Simulation summary

Crystal & System & Functional & Remark & Quadrupole coupling constant C_Q of ¹¹⁵In [MHz] \\
\hline
amorphous indium gallium zinc oxide with an atomic ratio of In:Ga:Zn = 4:1:1 & In atom (bonded to 5 O; to 6 O without the defect; 2.82 Å from the defect) at an O vacancy (charge +2; the missing O was bonded to 3 In and 1 Ga; nearest metals In at 2.2 Å, In at 2.4 Å, Ga at 2.6 Å, In at 2.8 Å and In at 3.8 Å) & LAK on r²SCAN geometries & such values missed their lab check, which had only other elements; a learned potential made the glass & 194 \\
amorphous indium gallium zinc oxide with an atomic ratio of In:Ga:Zn = 2:1:1 & In atom (bonded to 6 O; 2.58 Å from the defect) at interstitial H (charge +1; as a hydroxyl; nearest metals Zn at 2.4 Å, Ga at 2.5 Å, In at 2.6 Å, In at 2.7 Å and In at 2.7 Å) & LAK on r²SCAN geometries & such values missed their lab check, which had only other elements; a learned potential made the glass; the sign means little, as η is near 1 & -220 \\